Computed values

formula; space group; system; functional; remark; result
polar orthorhombic hafnia; Pca21, orthorhombic; V_O–Si_Hf center, charge +1, spin 1/2, on the O site with 4 Hf at a mean 2.18 Å, about C1 symmetry, nucleus: Hf with 7 O at 2.06 to 2.24 Å, 3.77 Å from the atom with the most spin; HSE06; the electron may be partly the host's own; "net spin on the atom (in its Voronoi cell) 0.005 electrons; net d spin on the atom (in its PAW sphere) 0.005 electrons"
4H-silicon carbide; -; vanadium-on-Si substitution next to a S-on-C substitution, 4H polytype, charge 0, spin 3/2, on the quasi-cubic site of C and the quasi-cubic site of Si, about Cs symmetry, nucleus: Si with 4 C at 1.83 to 1.93 Å, 2.71 Å from the atom with the most spin, mean of 2 alike; PBEsol on HSE06 geometries; -; net spin on the atom (in its Voronoi cell) 0.036 electrons